compound & space group & system & functional & remark & result & experimental value \\
\hline
BaCu3O4 & Cmmm & Lu substituting for Ba, 1 in 4 & r²SCAN & - & lattice constant a 5.464 Å; lattice constant b 10.95 Å; lattice constant c 3.710 Å; mean distance from the doped site to its 8 nearest neighbours 2.433 Å; change in volume per atom -7.125 % & - \\
hexagonal Sb$_2$Te & - & - & r²SCAN+D3(BJ) & - & lattice constant a 4.310 Å; lattice constant c 17.69 Å & a = 4.25, c = 17.58 Å \\
TiS$_3$ (titanium sulfide) & P2$_1$/m & $\mathrm{Ir_{Ti}}$, 1 in 8 & r²SCAN+D3(BJ) & - & lattice constant a 4.916 Å; lattice constant b 3.452 Å; lattice constant c 8.940 Å; mean distance from the doped site to its 8 nearest neighbours 2.649 Å; change in volume per atom 2.633 % & - \\
Ti-In compound Ti$_5$In$_4$ & - & film, in (110) orientation,, about 7 Å thick & PBEsol & - & lattice constant a 3.272 Å; lattice constant b 14.27 Å; mean distance to the nearest neighbour 2.847 Å; height between the outermost atoms 5.329 Å & - \\
Sr3NBi & Pm-3m & As substituting for N, 1 in 7 & r²SCAN & - & lattice constant a 5.310 Å; mean distance from the doped site to its 6 nearest neighbours 2.880 Å; change in volume per atom 5.065 % & - \\
Y-Ru-Ni compound Y$_3$RuNi$_2$ & P4/mmm & - & r²SCAN & - & lattice constant a 3.377 Å; lattice constant c 10.14 Å; density 6.966 g/cm³; mean distance to the nearest neighbour 2.913 Å; shortest distance between two atoms 2.909 Å & - \\
WPt$_2$Ge$_3$ (tungsten platinum germanide) & Pmc2$_1$ & - & r²SCAN & - & lattice constant a 3.627 Å; lattice constant b 9.375 Å; lattice constant c 5.626 Å; density 13.75 g/cm³; mean distance to the nearest neighbour 2.504 Å; shortest distance between two atoms 2.469 Å & - \\
Sc-Co-Cu compound Sc$_5$Co$_4$Cu & P4/mmm & - & r²SCAN & - & lattice constant a 3.086 Å; lattice constant c 16.07 Å; density 5.686 g/cm³; mean distance to the nearest neighbour 2.693 Å; shortest distance between two atoms 2.675 Å & - \\
SnSi$_7$C$_8$ & R3m & $\mathrm{P_{Si}}$ (site 3 of 7), 4.76% P & r²SCAN & - & lattice constant a 3.136 Å; lattice constant c 61.88 Å; mean distance from the doped site to its 4 nearest neighbours 1.836 Å; change in volume per atom -0.248 % & - \\
CsMg$_4$PAs$_2$ & P4/mmm & - & r²SCAN & - & lattice constant a 4.433 Å; lattice constant c 10.73 Å & - \\
TaNb2Rh3 & P4/mmm & - & r²SCAN & - & lattice constant a 2.853 Å; lattice constant c 11.52 Å & - \\
PdSe2 & Pa-3 & Zr substituting for Pd, 1 in 8 & r²SCAN & - & lattice constant a 6.281 Å; mean distance from the doped site to its 6 nearest neighbours 2.697 Å; change in volume per atom 2.120 % & - \\
BaCrS3 & P63/mmc & - & PBEsol & - & lattice constant a 6.583 Å; lattice constant c 5.479 Å & - \\
Ga5AlP5As & P3m1 & Sn substituting for P (site 1 of 5), 1 in 15 & r²SCAN & - & lattice constant a 3.888 Å; lattice constant c 19.36 Å; mean distance from the doped site to its 4 nearest neighbours 2.563 Å; change in volume per atom 2.023 % & - \\
Y$_2$PTe & R3m & $\mathrm{S_{P}}$, 25% S & r²SCAN & - & lattice constant a 4.069 Å; lattice constant c 21.62 Å; mean distance from the doped site to its 6 nearest neighbours 2.813 Å; change in volume per atom -0.957 % & - \\
Ga$_4$Se$_3$S & Pmn2$_1$ & - & r²SCAN+D3(BJ) & - & lattice constant a 3.711 Å; lattice constant b 15.99 Å; lattice constant c 6.424 Å & - \\
Sc-Pt-Au compound ScPtAu & I4mm & $\mathrm{Ti_{Sc}}$, 11.1% Ti & r²SCAN & - & lattice constant a 3.460 Å; lattice constant c 8.776 Å; mean distance from the doped site to its 10 nearest neighbours 2.815 Å; change in volume per atom -0.947 % & - \\
SiTe & Cmc2$_1$ & - & r²SCAN+D3(BJ) & - & lattice constant a 3.834 Å; lattice constant b 14.73 Å; lattice constant c 4.060 Å & - \\
hexagonal LiO & P6$_3$/mmc & $\mathrm{Mg_{Li}}$ (site 2 of 2), 1 in 16 & r²SCAN & - & lattice constant a 3.110 Å; lattice constant c 7.810 Å; mean distance from the doped site to its 6 nearest neighbours 2.003 Å; change in volume per atom 2.685 % & - \\
Y$_2$RuNi$_3$Si$_4$ (yttrium ruthenium nickel silicide) & P-4m2 & $\mathrm{Mn_{Ni}}$ (4-fold site), 1 in 12 & r²SCAN & - & lattice constant a 3.954 Å; lattice constant c 9.673 Å; mean distance from the doped site to its 4 nearest neighbours 2.431 Å; change in volume per atom 0.668 % & - \\
NbMo7 & P4/mmm & - & r²SCAN & - & lattice constant a 4.477 Å; lattice constant c 6.337 Å & - \\
CaMgSbI & - & nanosheet & PBEsol & - & lattice constant a 4.591 Å; height between the outermost atoms 10.89 Å & - \\
Cu-Zn-Sn compound Cu$_4$ZnSn & F-43m & $\mathrm{Cd_{Sn}}$, 1 in 4 & r²SCAN & - & lattice constant a 6.906 Å; mean distance from the doped site to its 16 nearest neighbours 2.867 Å; change in volume per atom -0.194 % & - \\
Mn-Rh-In compound MnRh$_2$In & Fm-3m & $\mathrm{Zn_{In}}$, 1 in 8 & r²SCAN & not the ground state & lattice constant a 6.224 Å; mean distance from the doped site to its 8 nearest neighbours 2.636 Å; change in volume per atom -1.226 % & - \\